Simulation summary

| compound | space group | system | functional | remark | result |
|---|---|---|---|---|---|
| ScY3O6 | #146 | uniaxial [0001] strain of -0.8% | PET-OMAD-S (machine-learned potential) | - | strain-induced change in total energy 0.365 meV per atom; tension-positive uniaxial stress -1.038 GPa |
| AlInSb2 | #160 | (0001) plane strained biaxially by +2% | PET-OMAD-S (machine-learned potential) | - | strain-induced change in total energy 8.113 meV per atom; average in-plane stress (σ_xx + σ_yy)/2 (tensile > 0) 1.918 GPa |
| GaNiZr4N2 | #187 | (0001) plane strained biaxially by -0.75% | MACE-MPA-0 (machine-learned potential) | - | strain-induced change in total energy 1.255 meV per atom; average in-plane stress (σ_xx + σ_yy)/2 (tensile > 0) -1.756 GPa |
| Al6Cu3Ru | #156 | applied [1-100]–[0001] shear of +2.4% | PET-MAD-S 1.6 (machine-learned potential) | - | strain-induced change in total energy 1.955 meV per atom; shear stress τ 1.720 GPa |
| CoY3Te | #11 | applied [010]–[100] shear of +3% | MACE-MPA-0 (machine-learned potential) | - | strain-induced change in total energy 2.298 meV per atom; shear stress τ 0.940 GPa |
| NbTaAl2O8 | #8 | (100) plane strained biaxially by -2% | PBEsol | - | strain-induced change in total energy 10.64 meV per atom; average in-plane stress (σ_xx + σ_yy)/2 (tensile > 0) -7.065 GPa |
| SrMgSi | Pnma | +2% uniaxial strain along [100] | PBEsol | - | strain-induced change in total energy 2.729 meV per atom; tension-positive uniaxial stress 1.779 GPa |
| montroydite (HgO) | - | uniaxial [100] strain of +0.75% | rev-vdW-DF2 | - | strain-induced change in total energy 0.243 meV per atom; tension-positive uniaxial stress 0.622 GPa |
| Cr4TiHf | #51 | uniaxial ε_[100] = -4.5%, ε_⊥ = 0 | PET-OMat-S (machine-learned potential) | - | strain-induced change in total energy 26.86 meV per atom; tension-positive uniaxial stress -14.08 GPa |
| ZnAg2SiSSe3 | #8 | (001) plane strained biaxially by +2.4% | PBEsol | - | strain-induced change in total energy 7.111 meV per atom; average in-plane stress (σ_xx + σ_yy)/2 (tensile > 0) 2.133 GPa |
| YbKBr3 | #221 | (111) plane strained biaxially by +0.75% | PBEsol | 4f levels left out | strain-induced change in total energy 0.329 meV per atom; average in-plane stress (σ_xx + σ_yy)/2 (tensile > 0) 0.229 GPa |
| Hg3Cd2S5 | #160 | uniaxial [1-100] strain of -2.4% | Stillinger-Weber (force field) | - | strain-induced change in total energy 3.806 meV per atom; tension-positive uniaxial stress -2.007 GPa |
| In7Te | #225 | uniaxial ε_[111] = +1.6%, ε_⊥ = 0 | PBEsol | - | strain-induced change in total energy 1.590 meV per atom; tension-positive uniaxial stress 1.140 GPa |
| Be3Zn3S4Te2 | P3m1 | +1.5% biaxial strain in the (0001) plane, other dimensions held | r2SCAN | - | strain-induced change in total energy 4.615 meV per atom; average in-plane stress (σ_xx + σ_yy)/2 (tensile > 0) 2.521 GPa |
| Ta2Ag2Se5S | #8 | uniaxial ε_[010] = +2%, ε_⊥ = 0 | PET-OMAD-S (machine-learned potential) | - | strain-induced change in total energy 3.386 meV per atom; tension-positive uniaxial stress 2.605 GPa |
| Hg3MgS4 | #160 | uniaxial [1-100] strain of +2% | MACE-MPA-0 (machine-learned potential) | - | strain-induced change in total energy 1.468 meV per atom; tension-positive uniaxial stress 0.924 GPa |
| In5C3N | #186 | (10-10) plane strained biaxially by -0.75% | PET-OMAD-S (machine-learned potential) | - | strain-induced change in total energy 1.081 meV per atom; average in-plane stress (σ_xx + σ_yy)/2 (tensile > 0) -1.391 GPa |
| HgZnMg2Se4 | #8 | uniaxial [100] strain of +2% | MACE-MPA-0 (machine-learned potential) | - | strain-induced change in total energy 2.089 meV per atom; tension-positive uniaxial stress 1.236 GPa |
| Cu2NaKTeSe | #164 | applied [11-20]–[1-100] shear of +5.4% | PET-MAD-S 1.6 (machine-learned potential) | - | strain-induced change in total energy 7.128 meV per atom; shear stress τ 1.738 GPa |
| TaP | #109 | uniaxial ε_[110] = +1.6%, ε_⊥ = 0 | r2SCAN | - | strain-induced change in total energy 5.683 meV per atom; tension-positive uniaxial stress 7.034 GPa |
| Ta4Rh | I4/m | +3% biaxial strain in the (001) plane, other dimensions held | PET-MAD-S 1.6 (machine-learned potential) | - | strain-induced change in total energy 36.01 meV per atom; average in-plane stress (σ_xx + σ_yy)/2 (tensile > 0) 10.71 GPa |
| C13H10N4Te5 | #5 | (010) plane strained biaxially by +0.75% | PET-OMAD-S+D3(BJ) (machine-learned potential) | doubtful: it relaxed to a cell whose proportions differ from the given one's by over 8% | strain-induced change in total energy 0.164 meV per atom; average in-plane stress (σ_xx + σ_yy)/2 (tensile > 0) 0.241 GPa |
| Mg2Si | #225 | uniaxial [111] strain of +2.4% | PET-MAD-S 1.6 (machine-learned potential) | - | strain-induced change in total energy 4.162 meV per atom; tension-positive uniaxial stress 2.541 GPa |
| Sr3MoO6 | P21/c | +2% biaxial strain in the (100) plane, other dimensions held | PBEsol | - | strain-induced change in total energy 8.117 meV per atom; average in-plane stress (σ_xx + σ_yy)/2 (tensile > 0) 4.554 GPa |
| RuCaO4 | #141 | (001) plane strained biaxially by -2% | MACE-MPA-0 (machine-learned potential) | - | strain-induced change in total energy 4.462 meV per atom; average in-plane stress (σ_xx + σ_yy)/2 (tensile > 0) -2.447 GPa |
| Mo2Zr3HfSi4 | #38 | (001) plane strained biaxially by -2% | r2SCAN | - | strain-induced change in total energy 15.15 meV per atom; average in-plane stress (σ_xx + σ_yy)/2 (tensile > 0) -7.335 GPa |
| W2Mo2Se3Te5 | P3m1 | -4.5% biaxial strain in the (0001) plane, other dimensions held | rev-vdW-DF2 | - | strain-induced change in total energy 60.43 meV per atom; average in-plane stress (σ_xx + σ_yy)/2 (tensile > 0) -10.07 GPa |
| ZnCd5S2Te4 | #8 | (001) plane strained biaxially by +3% | PBEsol | doubtful: two programs disagree under PBEsol | strain-induced change in total energy 12.46 meV per atom |
| Sn3Mg3Se2Te4 | #12 | uniaxial [001] strain of +2% | MACE-MPA-0 (machine-learned potential) | - | strain-induced change in total energy 1.503 meV per atom; tension-positive uniaxial stress 0.838 GPa |
| RhLi2Cs2O4 | #71 | (001) plane strained biaxially by +3% | PET-OMat-S (machine-learned potential) | - | strain-induced change in total energy 10.71 meV per atom; average in-plane stress (σ_xx + σ_yy)/2 (tensile > 0) 3.226 GPa |
| PbGe2Si5 | #25 | uniaxial ε_[001] = +2.4%, ε_⊥ = 0 | PET-OMAD-S (machine-learned potential) | - | strain-induced change in total energy 4.142 meV per atom; tension-positive uniaxial stress 2.441 GPa |
| C4Cl3CoO4Si | #146 | uniaxial ε_[11-20] = +1.5%, ε_⊥ = 0 | CHGNet 0.3.0+D3(BJ) (machine-learned potential) | - | strain-induced change in total energy 0.086 meV per atom; tension-positive uniaxial stress 0.143 GPa |